Crystal	Space group	Functional	Result
Ca₂AgAu₃Ga₄ intermetallic	P4̄m2	r²SCAN	average Bader charge of Ca 1.46 e; average Bader charge of Ag -0.39 e; average Bader charge of Au -1.22 e; average Bader charge of Ga 0.29 e
RaSbO₂Cl	Cmcm	r²SCAN	average Bader charge of Ra 1.66 e; average Bader charge of Sb 1.86 e; average Bader charge of O -1.34 e; average Bader charge of Cl -0.84 e
gadolinium manganese aluminum sulfide (Gd₃MnAlS₇)	P6₃	r²SCAN	average Bader charge of Gd 1.97 e; average Bader charge of Mn 1.21 e; average Bader charge of Al 2.36 e; average Bader charge of S -1.35 e
rubidium cerium manganese selenide (RbCeMnSe₃)	Cmcm	r²SCAN+rVV10	average Bader charge of Rb 0.82 e; average Bader charge of Ce 1.79 e; average Bader charge of Mn 1.02 e; average Bader charge of Se -1.21 e
cesium cadmium plutonium sulfide (CsCdPuS₃)	Cmcm	r²SCAN+rVV10	average Bader charge of Cs 0.82 e; average Bader charge of Cd 0.78 e; average Bader charge of Pu 1.81 e; average Bader charge of S -1.14 e
lanthanum nickel phosphide (La₃Ni₄P₄)	Immm	r²SCAN	average Bader charge of La 1.52 e; average Bader charge of Ni -0.17 e; average Bader charge of P -0.97 e
gold silver germanide (Au₂AgGe)	Fm3̄m	r²SCAN	average Bader charge of Au -0.34 e; average Bader charge of Ag 0.26 e; average Bader charge of Ge 0.43 e
TaV₆Al intermetallic	Amm2	r²SCAN	average Bader charge of Ta -0.49 e; average Bader charge of V 0.13 e; average Bader charge of Al -0.26 e
La₃Ga₅Al₆ intermetallic	Pmmn	r²SCAN	average Bader charge of La 1.35 e; average Bader charge of Ga -1.64 e; average Bader charge of Al 0.69 e
strontium plutonium chloride (SrPuCl₆)	R3̄	r²SCAN+U	average Bader charge of Sr 1.66 e; average Bader charge of Pu 2.33 e; average Bader charge of Cl -0.66 e
Sc₆PdIn₃ intermetallic	P2₁/m	r²SCAN	average Bader charge of Sc 1.30 e; average Bader charge of Pd -2.65 e; average Bader charge of In -1.71 e
copper magnesium indium sulfide (Cu₂MgIn₂S₅)	Cm	r²SCAN	average Bader charge of Cu 0.53 e; average Bader charge of Mg 1.67 e; average Bader charge of In 1.31 e; average Bader charge of S -1.07 e
rubidium lithium oxide (RbLiO)	Pnma	r²SCAN	average Bader charge of Rb 0.77 e; average Bader charge of Li 0.86 e; average Bader charge of O -1.64 e
Tl2MgVCl6	P21/c	r²SCAN+U	average Bader charge of Tl 0.79 e; average Bader charge of Mg 1.75 e; average Bader charge of V 1.47 e; average Bader charge of Cl -0.80 e
Nb₆MnIn intermetallic	Pm3̄	r²SCAN	average Bader charge of Nb 0.23 e; average Bader charge of Mn -0.50 e; average Bader charge of In -0.90 e
CuSb₂F₈	C2/m	r²SCAN+U+rVV10	average Bader charge of Cu 1.46 e; average Bader charge of Sb 2.29 e; average Bader charge of F -0.75 e
manganese hafnium bromide (MnHfBr₆)	P3̄1c	r²SCAN+U+rVV10	average Bader charge of Mn 1.35 e; average Bader charge of Hf 2.33 e; average Bader charge of Br -0.61 e
francium gold chloride (Fr₂AuCl₅)	I4mm	r²SCAN+rVV10	average Bader charge of Fr 0.89 e; average Bader charge of Au 0.80 e; average Bader charge of Cl -0.51 e
Hf₄SnC₂P	P6̄m2	r²SCAN	average Bader charge of Hf 1.77 e; average Bader charge of Sn -1.00 e; average Bader charge of C -2.24 e; average Bader charge of P -1.61 e
AgBSe₂	Cc	r²SCAN	average Bader charge of Ag 0.37 e; average Bader charge of B 0.94 e; average Bader charge of Se -0.65 e
HfIr₄Zn₂Ga intermetallic	P4/mmm	r²SCAN	average Bader charge of Hf 1.85 e; average Bader charge of Ir -0.95 e; average Bader charge of Zn 0.57 e; average Bader charge of Ga 0.83 e
Ca₂NiAl₃ intermetallic	P6₃/mmc	r²SCAN	average Bader charge of Ca 1.27 e; average Bader charge of Ni -1.73 e; average Bader charge of Al -0.27 e
cerium magnesium nickel arsenide (CeMgNi₂As₂)	P3̄m1	r²SCAN	average Bader charge of Ce 1.52 e; average Bader charge of Mg 1.63 e; average Bader charge of Ni -0.41 e; average Bader charge of As -1.17 e
Y₂AuIn₈ intermetallic	P4/mmm	r²SCAN	average Bader charge of Y 1.48 e; average Bader charge of Au -1.09 e; average Bader charge of In -0.23 e
NiPt₃Ag₂ intermetallic	P3̄m1	r²SCAN	average Bader charge of Ni 0.49 e; average Bader charge of Pt -0.29 e; average Bader charge of Ag 0.19 e
VNiRuAl intermetallic	F4̄3m	r²SCAN	average Bader charge of V 1.11 e; average Bader charge of Ni -0.84 e; average Bader charge of Ru -2.14 e; average Bader charge of Al 1.87 e
rubidium protactinium selenide (Rb₃PaSe₈)	I4̄2m	r²SCAN+rVV10	average Bader charge of Rb 0.83 e; average Bader charge of Pa 2.12 e; average Bader charge of Se -0.58 e
SrMg₂Pd₂Sn₂ intermetallic	R3̄m	r²SCAN	average Bader charge of Sr 1.39 e; average Bader charge of Mg 1.55 e; average Bader charge of Pd -1.36 e; average Bader charge of Sn -0.89 e
Mg18Al11	Cm	r²SCAN	average Bader charge of Mg 1.31 e; average Bader charge of Al -2.06 e
Ti2Mn2Fe2GeSi	P-4m2	r²SCAN	average Bader charge of Ti 1.11 e; average Bader charge of Mn 0.06 e; average Bader charge of Fe -0.30 e; average Bader charge of Ge -0.91 e; average Bader charge of Si -0.84 e
RbSc(SO₄)₂	P3̄m1	r²SCAN	average Bader charge of Rb 0.92 e; average Bader charge of Sc 2.24 e; average Bader charge of S 4.14 e; average Bader charge of O -1.43 e
strontium iron fluoride (SrFeF₅)	P2₁/c	r²SCAN+U	average Bader charge of Sr 1.76 e; average Bader charge of Fe 2.14 e; average Bader charge of F -0.78 e